Calculated properties

DFT-LDA gives PtPdGe2 [Pmc21] a formation energy of -0.46 eV per atom.
r2SCAN meta-GGA gives rhombohedral RuZrPb₂O₆ [No. 160] (remark: doubtful: it includes the strain energy of another functional's geometry) a formation energy of -1.98 eV per atom.
MACE-MPA-0 (machine-learned potential) predicts that trigonal Mn₂SbAs [No. 164] (2/2 superlattice) has a formation energy of -0.16 eV per atom.
rVV10 gives a sheet of SnSb2Te4 a formation energy of -0.11 eV per atom.
PBE+D3(BJ) gives trigonal Zn₂MgCdSe₂S₂ [No. 156] (4/4 superlattice) (remark: doubtful: it includes the strain energy of another functional's geometry) a formation energy of -0.85 eV per atom.
r²SCAN+rVV10 predicts that a freestanding sheet of cobalt dioxide (remark: doubtful: it includes the strain energy of another functional's geometry) has a formation energy of -0.99 eV per atom.
DFT (PBE) gives monoclinic GaAlAsSb [No. 6] (1/1 superlattice) a formation energy of -0.25 eV per atom.
PET-OMAD-S (machine-learned potential) gives AlTi₂C MAX phase [No. 194] a formation energy of -0.76 eV per atom.
MACE-MPA-0 (machine-learned potential) gives tetragonal GaAlHgS₄ [No. 82] (1/1 superlattice) a formation energy of -0.69 eV per atom.
LAK predicts that trigonal VMoS₂Te₂ [No. 156] (remark: doubtful: it includes the strain energy of another functional's geometry) has a formation energy of -0.54 eV per atom.
DFT (PBE) gives orthorhombic GaAlIn₂AsSb₃ [No. 25] (1/1 superlattice) a formation energy of -0.17 eV per atom.
optB88-vdW predicts that tetragonal AgNaSe [No. 129] has a formation energy of -0.65 eV per atom.
MACE-MPA-0 (machine-learned potential) predicts that cubic LaAlO3 [Pm-3m] has a formation energy of -3.46 eV per atom. As measured, La2Al2O6 (R-3c) has a formation enthalpy of -3588 kJ/mol (298 K).
SevenNet-l3i5+D3(BJ) (machine-learned potential) gives trigonal SnHfS₃Se [No. 156] a formation energy of -1.03 eV per atom.
rSCAN predicts that trigonal NiPdSeTe [No. 156] (remark: doubtful: it includes the strain energy of another functional's geometry) has a formation energy of -0.24 eV per atom.
MACE-MPA-0 (machine-learned potential) gives trigonal Cd₄SrBaAs₄ [No. 164] (1/1 superlattice) a formation energy of -0.64 eV per atom.
MACE-MPA-0+D3(BJ) (machine-learned potential) predicts that rhombohedral Nb₂LiNaO₆ [No. 146] has a formation energy of -2.63 eV per atom.
DFT (PBE) predicts that hexagonal MoZrN₂ [No. 187] (remark: doubtful: it includes the strain energy of another functional's geometry) has a formation energy of -0.84 eV per atom.
DFT (PBE) predicts that KNaLi2Cl2I2 [R3m] (2 + 2 superlattice) has a formation energy of -1.57 eV per atom.
PET-OMat-S (machine-learned potential) gives RuSi2 [Fm-3m] a formation energy of -0.29 eV per atom. Experiment gives RuSi2 (phase not stated) a formation enthalpy of -16 kcal/mol (298 K).
LAK gives tetragonal TaZrCP [No. 123] (remark: doubtful: it includes the strain energy of another functional's geometry) a formation energy of -0.49 eV per atom.
MACE-MPA-0 (machine-learned potential) gives Ni2GaAl [P4/mmm] a formation energy of -0.51 eV per atom.
PET-OMat-S (machine-learned potential) predicts that orthorhombic CrNbTa₂P₄ [No. 31] (2/2 superlattice) has a formation energy of -0.76 eV per atom.
LAK predicts that TiPtSiGe [Pm] (1 + 1 superlattice) has a formation energy of -0.48 eV per atom.